Calculated properties

PBEsol on HSE06 geometries run on α-alumina, fluorine dopant on an oxygen site neighboring a zirconium dopant on an aluminum site, charge +1, spin 1/2, about C1 symmetry, nucleus: Zr with 5 O at 1.99 to 2.16 Å and 1 F at 2.12 Å, part of the defect and with the most spin (remark: hardly checked against measurements for such a metal; much of the isotropic part may be the PAW potential's error; the isotropic part is numerically unsure by about 3 MHz; the orbital term is left out, and may be large; the isotropic part lacks core polarization) finished: isotropic ⁹¹Zr hyperfine coupling a = 101 MHz
rev-vdW-DF2 run on AlF3(ads) on Rh(100) finished: shortest bond from adsorbate Al to surface Rh = 2.50 Å, shortest bond from adsorbate F to surface Rh = 2.33 Å, longest Al-F bond length within the adsorbate = 1.73 Å
DFT (r2SCAN) run on amorphous indium zinc oxide with an atomic In:Zn ratio of 1:1, O atom (bonded to 1 In and 2 Zn; 2.96 Å from the defect) at an O vacancy (charge +2; the missing O was bonded to 4 In; nearest metals In at 2.6 Å, In at 2.7 Å, In at 2.7 Å, In at 2.8 Å and Zn at 3.4 Å) (remark: not checked against measurements; a learned potential made the glass; includes a lasting rearrangement of the glass; without the cell's charged background, about 0.2 eV higher per unit of positive charge; with the core hole its sign may differ) finished: initial-state O 1s binding-energy shift (relative to its element's mean in the defect-free film) = 0.26 eV, initial-state O 1s binding-energy shift (relative to the same atom without the defect) = 0.32 eV
DD-r2SCAN run on C (Fd-3m), N on C's site next to interstitial H, net spin 1 μB at charge +1 and 0 μB at charge 0 (remark: such barriers missed their lab check, and real ones can be far lower) finished: classical capture barrier from the configuration-coordinate curves (hole capture at charge 0) = 0.83 eV, Marcus capture barrier (hole capture at charge 0) = 0.05 eV
r2SCAN+rVV10//rev-vdW-DF2 run on splitting of surface-bound Si2H6 into 2 surface-bound SiH3 fragments on molybdenum(321) with a pre-existing silicon coverage of 5.4 atoms per nm², supercell area of 1.11 nm² (remark: the same calculation in rev-vdW-DF2 missed its lab check on clean surfaces' barriers; the barrier may be far too high, as the top wasn't joined to the reactant; no saddle, as the path falls straight to the products; further bonds break past the saddle) finished: energy of the proposed path's top relative to the gas-phase reactant = -2.38 eV
DFT (r2SCAN) run on amorphous gallium zinc oxide with an atomic Ga:Zn ratio of 5:1, O atom (bonded to 3 Ga; 2.40 Å from the defect) at interstitial H (charge -1; as H on metal; nearest metals Ga at 1.6 Å, Ga at 2.1 Å, Ga at 2.5 Å, Ga at 3.0 Å and Ga at 3.7 Å) (remark: such values missed their lab check; a learned potential made the glass; usually not the lowest form at this charge; includes a lasting rearrangement of the glass) finished: quadrupole coupling C_Q of ¹⁷O = 5.05 MHz, field-gradient asymmetry η = 0.44
harmonic transition-state theory on rev-vdW-DF2 run on reaction Cu(P(CH3)3)(Cp)* → Cu(P(CH3)3)* + (Cp)* on Al-terminated θ-CuAl2(001) precovered with 21.9 Cu per nm², supercell area of 1.83 nm² (remark: this method missed its lab check on clean surfaces' barriers; an adsorbate's ring lies on the surface, and has nearly left its metal; it may split as it lands; the layer has a lower arrangement that the search missed; the saddle has no imaginary mode on a rigid slab; the layer is metastable; may be too fast, as any rise to the separated fragments isn't counted) finished: log10 of the forward rate constant in s⁻¹ (200 °C) = 12.2, log10 of the forward rate constant in s⁻¹ (300 °C) = 12.2, log10 of the forward rate constant in s⁻¹ (400 °C) = 12.3
r2SCAN on r2SCAN+rVV10 geometries run on a-SiO2 with OH:Si = 1:6 (Si36O75H6 cell), reaction Si-OH + HBr → Si-Br + H2O of one molecule with one Si-OH bond, scission of one typical 1.61 Å bond, first shell of attacked Si: 4 O, of departing O: 1 H + 1 Si, O-centered angle involving this bond 125° (remark: the same calculation in r2SCAN+rVV10 missed its lab check on reaction energies; the glass is a bond-switching model) finished: reaction energy (from the free gas and the empty glass, with the by-product removed to the gas, negative if favourable) = 0.61 eV
rev-vdW-DF2 run on reaction Ni(iPr-amd)2* → Ni(CH3CH(CH3)NC(CH3)NC(CH3)CH3)(iPr-amd)* + H* on Al/Ni-terminated NiAl(110) precovered with 12.2 Al per nm², 1.64 nm² cell, iPr-amd: N,N'-diisopropylacetamidinate (remark: this method missed its lab check on clean surfaces' barriers; the surface itself rearranges) finished: activation barrier from the adsorbed reactant = 0.86 eV, energy of the transition state relative to the gas-phase reactant = -2.62 eV
hybrid DFT (HSE06) run on tetragonal germanium dioxide, mercury dopant on a germanium site, charge +1, spin 1/2, about D2h symmetry, nucleus: O with 2 Ge at 1.83 Å and 1 Hg at 2.08 Å, 2.08 Å from the atom with the most spin, mean of 2 alike finished: net p spin on the atom (in its PAW sphere) = 0.205 electrons
DFT (r2SCAN) run on non-crystalline In–Ga–Zn oxide with [In]:[Ga]:[Zn] = 1:1:2, 90 O atoms, pristine, quenched model 8 (remark: not checked against measurements; a learned potential made the glass) finished: mean initial-state O 1s binding-energy shift (of the 10 bonded to 2 Ga and 1 Zn, relative to the mean of all) = 0.08 eV, mean initial-state O 1s binding-energy shift (of the 5 bonded to 1 Ga and 2 Zn, relative to the mean of all) = -0.33 eV, mean initial-state O 1s binding-energy shift (of the 7 bonded to 1 Ga and 3 Zn, relative to the mean of all) = 0.30 eV, mean initial-state O 1s binding-energy shift (of the 7 bonded to 2 In and 1 Ga, relative to the mean of all) = -0.05 eV, mean initial-state O 1s binding-energy shift (of the 3 bonded to 2 In, 1 Ga and 1 Zn, relative to the mean of all) = 0.16 eV, mean initial-state O 1s binding-energy shift (of the 4 bonded to 2 In and 1 Zn, relative to the mean of all) = -0.47 eV
r2SCAN+rVV10 run on clean m-HfO2(001), C atom (in C4H10Al; bonded to 2 H, C and Al, and to Hf of the surface) of reacted AlEt3 (split into C4H10Al (on Hf and O) and C2H5 (on Hf)), adsorbed at a surface density of 0.95 × 10¹⁴ per cm² (remark: the surface is metastable, as it has a lower form; other products may be lower) finished: bond length C-H = 1.10 Å, bond length C-C = 1.54 Å, bond length C-Al = 2.04 Å, bond length C-Hf (to the surface) = 2.60 Å, height above the adsorbate-free surface's top heavy atom = 1.8 Å
r2SCAN-D4//ωB97X-D3(BJ) run on gas-phase dissociative ionization e⁻ + YCp2(SH) → YCp(SH) + Cp⁺ + 2 e⁻ (remark: not checked against measurements) finished: thermochemical threshold energy at 0 K = 12.68 eV
r2SCAN on HSE06 geometries run on m-zirconia, vanadium dopant on a zirconium site, charge 0, spin 1/2, about C1 symmetry, nucleus: Zr with 7 O at 2.04 to 2.29 Å, 3.15 Å from the atom with the most spin (remark: hardly checked against measurements for such a metal; the isotropic part lacks core polarization; in a test radical the isotropic part was over 25% off the all-electron value) finished: axial ⁹¹Zr hyperfine coupling b (A∥ = a + 2b) = -0.98 MHz
PBEsol on HSE06 geometries run on zinc-blende Si0.5Ge0.5 (F-43m), cobalt interstitial defect, an ordered alloy, charge 0, spin 3/2, about Td symmetry, nucleus: Si with 4 Ge at 2.40 Å, 4.61 Å from the atom with the most spin, mean of 12 alike (remark: not a gapped ground state in this method; the isotropic part lacks core polarization) finished: isotropic ²⁹Si hyperfine coupling a = -2.72 MHz, axial ²⁹Si hyperfine coupling b (A∥ = a + 2b) = -0.65 MHz
PBEsol on r2SCAN+rVV10 geometries run on substrate-free SnO2 film (tetragonal rutile, P42/mnm) with (110) orientation and 6 layers of cations, 2×1 surface cell, no adsorbates (remark: not checked against measurements) finished: surface energy (mean of both faces) = 1.16 J/m2, energy relative to the bulk rutile (P42/mnm) phase = 258.6 meV per cation, magnitude of the difference between its faces' vacuum levels = 0.00 eV
DFT (r2SCAN) run on P42/nmc tetragonal HfO2 containing 6.25% yttrium and 6.25% tantalum on the metal sites, lattice-matched to the polar phase's (001) plane under 0% biaxial strain, own minimum-energy orientation, cation disorder from a single Hf28Y2Ta2O64 SQS (remark: the same calculation in r2SCAN+rVV10 missed its lab check; the tetragonal cell is distorted, and is tetragonal only on average) finished: energy relative to the polar Pca21 film = 57.3 meV per formula unit
r2SCAN+rVV10//rev-vdW-DF2 run on the reaction AlCpCl2* → AlCpCl* + Cl* on Al/Ru-terminated RuAl(110) (remark: the same calculation in rev-vdW-DF2 missed its lab check; the slab's lower magnetic state isn't used; the top lies below the separated reactants or products) finished: energy of the transition state relative to the gas-phase reactant = -3.38 eV
HSE06 ΔSCF on r2SCAN geometries run on non-crystalline In–Ga–Zn oxide with [In]:[Ga]:[Zn] = 1:3:6, Ga atom (neighbours O at 1.84, 1.88 and 1.95 Å; H at 1.54 Å; nearest metal Zn at 2.86 Å; 1.54 Å from the defect) at an O vacancy holding one H (charge -1; as H on metal; the missing O was bonded to 2 Ga and 1 Zn; nearest metals Ga at 1.7 Å, Zn at 1.9 Å, Ga at 2.5 Å, Zn at 3.2 Å and Ga at 3.3 Å) (remark: not checked against measurements; a learned potential made the glass; it may ionize in a larger cell; metals trap two of the electrons, and in HSE06 such forms are almost never as stable as charge +1; without the cell's charged background, about 0.2 eV higher per unit of positive charge) finished: core-level Ga 2p binding-energy shift (relative to its element's mean in the defect-free film) = -0.06 eV
r2SCAN+rVV10 run on amorphous phase of Hf2Si2O5N2, one H2 molecule, at one cell's bottleneck, in a ring of 3 Hf, 4 Si, 3 N and 4 O atoms, centred 1.86 Å from the nearest atom of the undisturbed glass, closest contact H to O 2.13 Å (remark: a learned potential made the glass) finished: length of the hop over the barrier = 4.7 Å, largest net move of an atom of the glass in the hop over the barrier = 0.1 Å, barrier of that single hop from its shallower side (at coarser settings) = 0.87 eV, barrier of that single hop from its deeper side (at coarser settings) = 0.88 eV
hybrid DFT (HSE06) run on wurtzite aluminum nitride (P63mc), silver dopant on an aluminum site, charge -1, spin 1/2, about C3v symmetry, nucleus: N with 4 Al at 1.88 to 1.91 Å, 2.9 Å from the atom with the most spin, mean of 3 alike finished: principal ¹⁴N hyperfine value (smallest in size) = 1.38 MHz, principal ¹⁴N hyperfine value (middle in size) = 1.41 MHz, principal ¹⁴N hyperfine value (largest in size) = 4.60 MHz, core-polarization part of the isotropic ¹⁴N hyperfine coupling = -0.95 MHz
hybrid DFT (HSE06) run on hafnon (hafnium silicate), manganese dopant on a hafnium site, total spin moment of 4 μB in the +1 charge state and 3 μB in the 0 charge state (remark: the spin is unsure; such values missed their lab check) finished: relaxation energy (charge +1, from the geometry of charge 0) = 0.81 eV, Huang Rhys factor (charge +1, from the geometry of charge 0) = 20, effective phonon energy (charge +1, along the +1/0 configuration coordinate) = 30 meV, relaxation energy (charge 0, from the geometry of charge +1) = 1.18 eV, Huang Rhys factor (charge 0, from the geometry of charge +1) = 27, effective phonon energy (charge 0, along the +1/0 configuration coordinate) = 36 meV
hybrid DFT (HSE06) run on interstitial Cl in amorphous In-Ga-Zn oxide (In:Ga:Zn = 1:1:4), mean over sites (remark: a learned potential made the glass; not checked against measurements; a lower hop is often missed; one hop doesn't show how mobile it is) finished: lowest single-hop barrier (charge -1, Cl moves to another place) = 1.54 eV
one-shot HSE06 on r2SCAN+rVV10 orbitals and geometries run on a free-standing (100) film of 6 cation layers cut from cubic (fluorite, Fm-3m) CeO2, with 1 × (O added as a peroxide) on each face per 29 Å² cell (remark: not checked against measurements; one-shot gaps come out too wide in this compound; the k-mesh can miss a band edge) finished: electron affinity (from the bulk band edge, mean of both faces) = 3.98 eV
r2SCAN+rVV10//rev-vdW-DF2 run on CH3OH* → CH2OH* + H* on Ru(0001) precovered with 5.9 Cl/nm², supercell area of 1.02 nm² (remark: the same calculation in rev-vdW-DF2 missed its lab check on clean surfaces' barriers) finished: activation barrier from the adsorbed reactant = 0.94 eV, reverse activation barrier from the separately adsorbed products = 0.71 eV, energy of the transition state less that on the clean surface, both relative to the gas = 0.14 eV
RPBE on r2SCAN geometries run on initially bare Cu(110), then modified (added Cl: 11.2 per nm²), recoil ejection of Cl from the surface, kick along the outward normal to the Cl atom, which has 2 Cl-Cu bonds to the surface and is outermost, 0.72 nm² cell at 0 K (remark: the same calculation in r2SCAN missed its lab check on differences between elements' cohesive energies) finished: frozen-atom removal energy (to take neutral Cl far away with every atom frozen) = 3.00 eV
r2SCAN+rVV10 on rev-vdW-DF2 geometries run on bare Al(111), ordered monolayer of the alcohol C4H10O (R-OH → RO* + ½ H2, R = butyl), 3.63 molecules per nm², 1 per cell (remark: this kind of calculation missed its lab check; such changes were mostly too negative; a thicker slab binds a little more weakly) finished: change in work function on coating = -1.50 eV
transition-state theory on r2SCAN+rVV10 run on α-quartz SiO2(10-10) with 7.6 vicinal silanols per nm², etch step (*O)3Si(OH) + HF(g) + H2O(g) → (*O)3SiF + H2O(g) + H2O(g) (HF replacing OH, with H2O as the proton's relay), 1.31 nm² cell (remark: this method missed its lab check on barriers; the products lie above the transition state; the saddle may be that of another motion) finished: log10 of the rate constant of crossing the barrier in s⁻¹ (from the adsorbed state, 25 °C) = -7.4, log10 of the rate constant of crossing the barrier in s⁻¹ (from the adsorbed state, 250 °C) = 1.5, log10 of the rate constant of crossing the barrier in s⁻¹ (from the adsorbed state, 600 °C) = 6.3
ωB97M-V/SMD//B3LYP-D4 run on Si-N bond-breaking reaction in wet etching of silicon nitride (modeled as a Si(OH)2F-NHSiH3 cluster) by aqueous OH⁻ with N(CH3)4⁺, reactants plus 3 explicit H2O, preformed etchant complex conc. 1 M, associative mechanism (remark: this method missed its lab check) finished: electronic energy of the third intermediate relative to the separated reactants (adduct) = -90.0 kJ/mol, electronic energy of the fourth transition state relative to the separated reactants (Si-N breaks) = -82.0 kJ/mol, electronic energy of the product complex relative to the separated reactants = -122.9 kJ/mol
TASK on r2SCAN geometries run on Te-substituted AlAs (F-43m, 3.12% Te occupancy on the As site, 6.8×10²⁰ cm⁻³), regularly spaced neutral dopants, constrained to the pristine r2SCAN cell, no SO coupling (remark: the same calculation in HSE06 missed its lab check) finished: Fermi level above the valence band edge = 2.740 eV, optical effective mass of the electrons = 0.379 m_e, unscreened plasma energy = 1.58 eV
r2SCAN+rVV10 run on biaxially strained H-passivated Si(001)-2×1 (ε = −3.0%), neutral Ga atom on Si's site, cell area 2.22 nm² (remark: its k-points omit Γ, so the gap may be too wide) finished: lowest unoccupied level of the slab (with Ga in the top atomic layer, without that site's H, relative to vacuum) = -3.71 eV
transition-state theory on r2SCAN+rVV10 run on amorphous phase of Si2N2O, reaction Si-O + H2S → Si-SH + H-O of one molecule with one Si-O bond, at a typical Si–O–Si linkage of 114°, breaking bond 1.64 Å, target Si bonded to 1 O and 3 N, leaving O to 2 Si (remark: not checked against measurements; a learned potential made the glass; other bonds change too; the highest of 2 saddles; includes the molecule's move from another atom, where it may react more easily; the attacked bond doesn't fully break; no tunnelling or back reaction) finished: log10 of the prefactor in s⁻¹ (including the zero-point term, 25 °C) = 14.6, log10 of the rate constant in s⁻¹ (once the molecule is beside the bond, 400 °C) = -1.3, log10 of the prefactor in s⁻¹ (including the zero-point term, 400 °C) = 14.0, log10 of the rate constant in s⁻¹ (once the molecule is beside the bond, 900 °C) = 5.1, log10 of the prefactor in s⁻¹ (including the zero-point term, 900 °C) = 13.8